DFT results

formula & system & method & remark & result \\
\hline
H-terminated Si(110) (apart from the reaction site) & band of the scissor of SiH2 bonded to Cl and Ge (one mode per cell) at the reacting site after the step SiH2Cl2(g) → SiH2Cl* + Cl* (at two bonded surface atoms (bare Ge and bare Ge)), 1.3 nm² supercell & rev-vdW-DF2 & the product may have lower forms & harmonic frequency 891 1/cm \\
InGaZnO$_4$ (amorphous, low density, 4.75 g/cm³) & O atom (bonded to 1 In and 2 Ga at 1.81 to 2.13 Å), quenched sample no. 7, free of defects & r2SCAN with semicore states & such values missed their lab check; a learned potential made the glass & ¹⁷O NMR quadrupolar coupling parameter C_Q 4.78 MHz \\
gaseous La(acnac)3 & acnac: 4-methylamino-3-penten-2-onato & PBE0-D3(BJ) & - & total dipole moment 1.42 D; highest occupied molecular orbital eigenvalue, ε$_{HOMO}$ -5.64 eV; calculated H-L gap 4.84 eV; zero-point energy (ZPE) 1201.0 kJ mol⁻¹; standard molar entropy at 298 K 839 J/(mol K); harmonic vibrational frequency of the most intense IR band 1579 1/cm \\
gaseous Pd(OH)⁻ & singlet, anion of: hydroxopalladium & B2GP-PLYP-D3(BJ)//ωB97X-D3(BJ) & - & triplet energy relative to the singlet (without ZPE) 0.70 eV \\
AlMe3 adsorbed on bare β-Si3N4(10-10) & coverage 0.76 per nm², reacted: split into AlCH3 (on N) and 2 × CH3 (on Si), 2 Al-C bonds opened & RPBE-D3//r2SCAN+rVV10 & not checked against measurements & reactive adsorption energy (against half a free Al2Me6 molecule) -7.24 eV \\
acetylacetone (enol) adsorbed on fluorinated bixbyite In2O3(111), with 3.4 bridging F per nm² & adsorbed without dissociation, 0.56/nm² & ωB97M-V//r2SCAN+rVV10 & not checked against measurements; at best metastable, as a reacted form is lower in r2SCAN+rVV10; a bond of the surface opens & adsorption energy (negative if bound) -1.77 eV \\
I41/amd TiO$_2$ (anatase) as a freestanding (001) slab 6 cation layers thick & 2×2 supercell, 3 HCl adsorbed on each surface per 57 Å² cell & r2SCAN+rVV10 & not checked against measurements; sensitive to the arrangement of H & mean bond length of Cl bound to 1 cation (at the face with the lower vacuum level) 2.36 Å; mean Bader charge of Cl bound to 1 cation (at the face with the lower vacuum level) -0.62 e; average bond length d$_{avg}$ of Cl coordinated to 2 metal atoms at the surface with lower E$_{vac}$ 2.46 angstrom; avg. Cl Bader charge (bound to 2 cations, lower-E$_{vac}$ face) -0.62 e; average bond length d$_{avg}$ of O coordinated to 2 metal atoms at the surface with lower E$_{vac}$ 1.78 angstrom; avg. O Bader charge (bound to 2 cations, lower-E$_{vac}$ face) -1.03 e \\
O-enriched TiN(001)/monoclinic ZrO$_2$(010)/TiN(001) heterostructure (O excess of 5.5 nm⁻²) & added Ti atom (bonded to 6 O at 1.88 to 2.11 Å; 3.1 Å into the monoclinic ZrO2(010) from the electrode's outer plane) at Ti on Zr's site (3.0 Å into the monoclinic ZrO2(010) from the electrode's outer plane) in a stack & LAK ΔSCF on r2SCAN geometries & atoms' shifts narrowly missed their lab check; one small model of the interface; a final state screened by an electron from the metal, up to 1 eV under the poorly screened one & Ti 2p3/2 BE (vs. E$_F$, calibrated to one measured line) 456.77 eV; Ti 2p binding energy shift with respect to the average peak position within the electrode without the defect 1.86 eV \\
Pt(CH$_3$)$_2$(CO) adsorbed on Si-terminated PtSi(011) (axes b < a < c) & - & rev-vdW-DF2 & this method missed its lab check; some starts fell apart, so it may be short-lived & formation energy relative to Pt(s), CH$_4$(g), H$_2$O(g) and H$_2$(g) 2.85 eV \\
AlN & C-for-N substitution, charge +2, spin 1/2, about Cs symmetry, nucleus: N with 4 Al at 1.84 to 1.91 Å, 3.16 Å from the atom with the most spin, mean of 2 alike & DD-PBE0 on HSE06 geometries & this charge is never the stable one; the ground state is unsure; the sign means little, as η is near 1 & e²Qq/h (¹⁴N) -0.37 MHz \\
gaseous RhHCl & name: chlorohydridorhodium & ωB97M-V//ωB97X-D3(BJ) & - & Rh 4d component of the MO hosting the attached electron after geometry relaxation of the anion 93 %; Cl 3p component of the MO hosting the attached electron after geometry relaxation of the anion 7 %; root-mean-square radius of the excess electron's orbital at the optimized anion geometry 1.2 angstrom \\
monoclinic (P21/c) ZrO2 with Y on 3.12% of the cation sites, Sc on 3.12% of the cation sites and compensating vacancies on 1.56% of the O sites & stress-free, one quasi-random Zr30YScO63 cell & r2SCAN+rVV10 & - & β 99.2 deg; cell volume normalized per cation site 35.18 Å3 \\
subsurface interstitial N under the Al-terminated RuAl(100) surface & the most weakly bound atom of an adsorbed layer of 5.6 N atoms/nm² (4 per cell), with the others left on the surface, most stable site 2.15 to 4.3 Å deep & RPBE on rescaled rev-vdW-DF2 geometries & the same calculation in rev-vdW-DF2 missed its lab check on pure metals & E − E(N on surface) 1.21 eV \\
gaseous TaO2Cl & name: chlorodioxotantalum & ωB97M-V//ωB97X-D3(BJ) & - & Ta 5d component of the MO hosting the attached electron after geometry relaxation of the anion 50 %; Ta 6s component of the MO hosting the attached electron after geometry relaxation of the anion 38 %; O 2p component of the MO hosting the attached electron after geometry relaxation of the anion 4 %; contribution from outside the free atoms' occupied shells to the extra electron's orbital in the optimised anion 7 %; root-mean-square radius of the excess electron's orbital at the optimized anion geometry 1.6 angstrom \\
the aqueous equilibrium [Al(H2O)6]³⁺ + C2H3O3⁻ ⇌ [Al(C2H3O3)(H2O)4]²⁺ + 2 H2O & ligand, in any protonation state: glycolate & DLPNO-CCSD(T)/CBS//B3LYP-D4 plus ωB97M-V/SMD solvation with no outer waters & the same calculation in ωB97M-V/SMD missed its lab check; the method's mean absolute error on like measurements is 9.5 log units & log K for binding at 25 °C 12.9 \\
alpha-Al$_2$O$_3$ & Ge-for-Al substitution paired with a C-for-Al substitution, q = +2, point group C3 & RPBE at r2SCAN's lattice & - & interatomic distance d_C–O from the defect C, averaged over 3 adjacent O atoms 1.306 angstrom \\